Crystal, System, Theory, Remark, ¹⁷O QCC (C_Q) [MHz]
amorphous InGaZnO4 (cooled at 3 K/ps), "O atom (bonded to 1 In, 1 Ga and 1 Zn; 3.28 Å from the defect) at an O vacancy holding one H (charge -1; as H on metal; the missing O was bonded to 1 In, 1 Ga and 2 Zn; nearest metals Zn at 1.6 Å, Zn at 1.9 Å, Ga at 2.2 Å, In at 2.6 Å and Ga at 3.0 Å)", LAK on r²SCAN geometries, "such values missed their lab check; a learned potential made the glass; metals trap two of the electrons, and in HSE06 such forms are almost never as stable as charge +1", 3.25